DFT results

Task: estimate the a learned potential (on structures that it relaxed and DFT didn't) result for delafossite GaCuO2 [R-3m, no. 166] (ion: O, by: vacancy, directions: 1).
Answer: migration barrier for O by vacancies along the easiest path, by a learned potential 0.82 eV

Q: What does a learned potential (on structures that it relaxed and DFT didn't) give for orthorhombic WCdY2O7 [Cmcm, no. 63] (ion: O, by: vacancy, directions: 1)?
A: The migration barrier for O by vacancies along the easiest path, by a learned potential is 1.81 eV.

Task: estimate the a learned potential (on structures that it relaxed and DFT didn't) result for orthorhombic SnO [Pca21, no. 29] (ion: O, by: vacancy, directions: 1) (remark: here with no correction for the supercell's size).
Answer: migration barrier for O by vacancies along the easiest path, by a learned potential 0.28 eV

Task: estimate the a learned potential (on structures that it relaxed and DFT didn't) result for TlVO3 [P21/m] (ion: O, by: vacancy, directions: 1).
Answer: migration barrier for O by vacancies along the easiest path, by a learned potential 0.11 eV

Task: estimate the a learned potential (on structures that it relaxed and DFT didn't) result for monoclinic Sn5O6 [P21/c, no. 14] (ion: O, by: vacancy, directions: 1).
Answer: migration barrier for O by vacancies along the easiest path, by a learned potential 0.21 eV

Q: What does a learned potential (on structures that it relaxed and DFT didn't) give for orthorhombic Mo2Zr9Ba12O36 [Cmmm, no. 65] (ion: O, by: vacancy, directions: 1)?
A: The migration barrier for O by vacancies along the easiest path, by a learned potential is 2.28 eV.